Task: estimate the ωB97M-V//ωB97X-D3(BJ) result for gaseous SbMe2(NCO) (name: (isocyanato)dimethylantimony).
Answer: Sb 5p share of the extra electron's orbital in the relaxed anion 78 %, N 2p share of the extra electron's orbital in the relaxed anion 7 % and root-mean-square radius of the extra electron's orbital in the relaxed anion 2.2 Å